Calculated properties

Compound & Symmetry & Case & Theory & Remark & Result \\
\hline
ordered Mg₀.₅Cd₀.₅Se & #115 & lattice parameters set to MgCdS₂ values & DD-r2SCANH & - & calculated smallest direct gap 3.308 eV \\
HgI & I4/mmm & - & GW (G0W0 from HSE06) & - & calculated smallest direct gap 3.385 eV \\
C₅H₅NO₃S & #14 & P = 3 GPa & rVV10 & - & calculated smallest direct gap 2.689 eV \\
TiHfSn₂S₈ & #10 & - & HSE06+D3(BJ) & - & calculated smallest direct gap 0.710 eV \\
GaAs₅Se₆Te₃ & #156 & (0001) biaxial strain, ε = +1.5% & GW (G0W0 from HSE06) & doubtful: the result may have an error that comes from the set-up or the analysis & calculated smallest direct gap 0.749 eV \\
C₈H₈O₂Te₂ & #2 & - & r2SCAN+D3(BJ)-ATM & - & calculated smallest direct gap 0.612 eV \\
Ga₂Al₂B₃As₇ & #160 & P = 10 GPa & HSE06 & - & calculated smallest direct gap 1.077 eV \\
AuAlS₂ & #122 & - & HSE06 & - & calculated smallest direct gap 1.932 eV; hole mass (harmonic mean over directions) 0.778 m_e \\
TiSn₂S₄Se₂ & #8 & lattice parameters set to ZrSn₂S₄Se₂ values & rev-vdW-DF2 & doubtful: the gap is so narrow that the bands may be crossed or inverted & calculated smallest direct gap 0.389 eV \\
CuAlSTe & #24 & - & r2SCAN0 & - & calculated smallest direct gap 2.628 eV \\
C3H5N9 & P-1 & -1.5% biaxial strain in the (001) plane & GW (G0W0 from HSE06) & - & calculated smallest direct gap 6.916 eV \\
CsVN₂ & #227 & uniaxially strained by +1% along [110] & HSE06 & - & calculated smallest direct gap 1.247 eV; energy relative to the unstrained cell 0.766 meV/atom; uniaxial stress, positive in tension 1.442 GPa \\